When the reaction CH3C(CH)CH2* → CH3C(CH)CH* + H* on Si-terminated Mo3Si(110) is calculated with harmonic transition-state theory on rev-vdW-DF2 (remark: this method missed its lab check on barriers), the log10(kf/s⁻¹) at 200 °C is 8.9, the log10(kf/s⁻¹) at 300 °C is 9.7, the log10(kf/s⁻¹) at 400 °C is 10.4 and the log10 kb (s⁻¹ per site, unit coverages) at 300 °C is 8.6.
We ran harmonic transition-state theory on r²SCAN+rVV10//rev-vdW-DF2 on the dissociation of adsorbed CH₃CH(CH₃)NHCCH into adsorbed CH₃CH(CH₃)NCCH and H on the Co/Si-terminated CoSi(100) surface (remark: the same calculation in rev-vdW-DF2 missed its lab check on barriers; the slab's lower magnetic state isn't used) and found that its log10(kf/s⁻¹) at 200 °C is 4.6, its log10(kf/s⁻¹) at 300 °C is 6.1, its log10(kf/s⁻¹) at 400 °C is 7.1, its log10 kb (s⁻¹ per site, unit coverages) at 300 °C is 5.1 and its reactive sticking coefficient at 300 °C (log10) is 0.0.
We ran harmonic transition-state theory on RPBE//rev-vdW-DF2 on the elementary step CH₃OH* + O* → CH₃O* + OH* on Mo(321) (remark: a lower minimum lies just before the saddle; no saddle was found on the path) and found that its log10 k_fwd (s⁻¹ per site, unit coverages) at 200 °C is 11.7, its log10 k_fwd (s⁻¹ per site, unit coverages) at 300 °C is 11.9 and its log10 k_fwd (s⁻¹ per site, unit coverages) at 400 °C is 12.0.
We ran harmonic transition-state theory on r²SCAN+rVV10//rev-vdW-DF2 on the elementary step CH₃N(C)CH₂CNCH₃* + O* → CH₃N(C)CH₂CNCH₂* + OH* on Ni(111) (remark: the same calculation in rev-vdW-DF2 missed its lab check on barriers) and found that its log10 k_fwd (s⁻¹ per site, unit coverages) at 200 °C is 2.5, its log10 k_fwd (s⁻¹ per site, unit coverages) at 300 °C is 4.3, its log10 k_fwd (s⁻¹ per site, unit coverages) at 400 °C is 5.5 and its log10 kb (s⁻¹ per site, unit coverages) at 300 °C is 8.7.
When the reaction RhCp(CO)2* → RhCp(CO)* + CO* on Al/Rh-terminated RhAl(110) is calculated with harmonic transition-state theory on optB88-vdW//rev-vdW-DF2 (remark: the same calculation in rev-vdW-DF2 missed its lab check on barriers), the log10(kf/s⁻¹) at 200 °C is 10.4, the log10(kf/s⁻¹) at 300 °C is 10.9, the log10(kf/s⁻¹) at 400 °C is 11.2, the log10 kb (s⁻¹ per site, unit coverages) at 300 °C is 3.9 and the reactive sticking coefficient at 300 °C (log10) is 0.0.
When the surface step cyclo[CH₂CH₂CH₂CH₂CH₂]* → cyclo[CH₂CH₂CH₂CH₂CH]* + H* on the Al-terminated θ-CuAl₂(001) surface is calculated with harmonic transition-state theory on rev-vdW-DF2 (remark: this method missed its lab check on barriers), the log10(kf/s⁻¹) at 200 °C is -0.4, the log10(kf/s⁻¹) at 300 °C is 1.7, the log10(kf/s⁻¹) at 400 °C is 3.2, the log10 kb (s⁻¹ per site, unit coverages) at 300 °C is 3.9 and the reactive sticking coefficient at 300 °C (log10) is -10.5.
We ran harmonic transition-state theory on rev-vdW-DF2 on conversion of surface-bound cyclo[C(CH₂CH₃)(O)CHCHCHCH] to cyclo[C(CH₂CH₃)(O)CCHCHCH] by O adatoms, with OH* as co-product, on Ru(10-15) (remark: this method missed its lab check on barriers) and found that its log10 k_fwd (s⁻¹ per site, unit coverages) at 200 °C is -1.4, its log10 k_fwd (s⁻¹ per site, unit coverages) at 300 °C is 1.1, its log10 k_fwd (s⁻¹ per site, unit coverages) at 400 °C is 2.9 and its log10 kb (s⁻¹ per site, unit coverages) at 300 °C is 2.7.
When cyclo[C(CH₃)(SiH₂)CHCHCHCH]* → MeCp* + SiH₂* on Si-terminated PtSi(011) (b < a < c) is calculated with harmonic transition-state theory on optB88-vdW//rev-vdW-DF2 (remark: the same calculation in rev-vdW-DF2 missed its lab check on barriers), the log10(kf/s⁻¹) at 200 °C is 2.9, the log10(kf/s⁻¹) at 300 °C is 4.9, the log10(kf/s⁻¹) at 400 °C is 6.3 and the log10 kb (s⁻¹ per site, unit coverages) at 300 °C is 7.1.
When CH₃C(O)NC(a) → CH₃CO(a) + CN(a) on the rhodium (111) surface is calculated with harmonic transition-state theory on RPBE//rev-vdW-DF2, the log10(kf/s⁻¹) at 200 °C is -1.2, the log10(kf/s⁻¹) at 300 °C is 1.1, the log10(kf/s⁻¹) at 400 °C is 2.8 and the log10 kb (s⁻¹ per site, unit coverages) at 300 °C is 4.2.
When the reaction (Cp)* → cyclo[CCHCHCHCH]* + H* on Si-terminated C49-TiSi2(021) (axes a < c < b) is calculated with harmonic transition-state theory on optB88-vdW//rev-vdW-DF2 (remark: the same calculation in rev-vdW-DF2 missed its lab check on barriers), the log10(kf/s⁻¹) at 200 °C is 5.3, the log10(kf/s⁻¹) at 300 °C is 6.7, the log10(kf/s⁻¹) at 400 °C is 7.7 and the log10 kb (s⁻¹ per site, unit coverages) at 300 °C is 4.9.
We ran harmonic transition-state theory on optB88-vdW//rev-vdW-DF2 on the reaction Ti(CH3CH(CH3)O)2(NH)* → Ti(CH3CH(CH3)OH)(CH3CH(CH3)O)N* on N/Ti-terminated TiN(100) (remark: the same calculation in rev-vdW-DF2 missed its lab check on barriers) and found that its log10(kf/s⁻¹) at 200 °C is -7.8, its log10(kf/s⁻¹) at 300 °C is -4.3, its log10(kf/s⁻¹) at 400 °C is -1.9 and its log10 kb(300 °C) in s⁻¹, backward reaction is 10.6.
When the reaction CH3C* → CH3* + C* on Si-terminated CoSi2(111) is calculated with harmonic transition-state theory on RPBE//rev-vdW-DF2 (remark: the surface itself rearranges), the log10(kf/s⁻¹) at 200 °C is -11.3, the log10(kf/s⁻¹) at 300 °C is -7.1, the log10(kf/s⁻¹) at 400 °C is -4.2 and the log10 kb (s⁻¹ per site, unit coverages) at 300 °C is -0.8.
We ran harmonic transition-state theory on RPBE//rev-vdW-DF2 on SiI₃OH_ads → SiI₂OH_ads + I_ads on silicon-terminated tetragonal MoSi₂(112) (remark: the reactant is unbound in this method, so this means little) and found that its log10(kf/s⁻¹) at 200 °C is 10.2, its log10(kf/s⁻¹) at 300 °C is 10.7 and its log10(kf/s⁻¹) at 400 °C is 11.1.
When the dissociation of adsorbed CH₃NCH into adsorbed CH₃NC and H on the Al/Ir-terminated IrAl(110) surface is calculated with harmonic transition-state theory on rev-vdW-DF2 (remark: this method missed its lab check on barriers), the log10(kf/s⁻¹) at 200 °C is 2.8, the log10(kf/s⁻¹) at 300 °C is 4.7, the log10(kf/s⁻¹) at 400 °C is 6.0 and the log10 kb (s⁻¹ per site, unit coverages) at 300 °C is -0.7.
When the reaction Ir(Me-amd)(CO)2* → Ir(CH3NC(CH3)NCH2)(CO)2* + H* on Ir(111) (Me-amd: N,N'-dimethylacetamidinate) is calculated with harmonic transition-state theory on RPBE//rev-vdW-DF2 (remark: the barrier may be too low, as DFT didn't follow the whole path), the log10(kf/s⁻¹) at 200 °C is -2.5, the log10(kf/s⁻¹) at 300 °C is -0.4, the log10(kf/s⁻¹) at 400 °C is 1.1, the log10 kb (s⁻¹ per site, unit coverages) at 300 °C is 4.5 and the reactive sticking coefficient at 300 °C (log10) is -6.9.
We ran harmonic transition-state theory on RPBE//rev-vdW-DF2 on the reaction Ta(NH2)I* → Ta(HI)(NH)* on N-terminated ε-TaN(10-11) and found that its log10(kf/s⁻¹) at 200 °C is -10.9, its log10(kf/s⁻¹) at 300 °C is -6.5, its log10(kf/s⁻¹) at 400 °C is -3.4 and its log10 kb(300 °C) in s⁻¹, backward reaction is 7.7.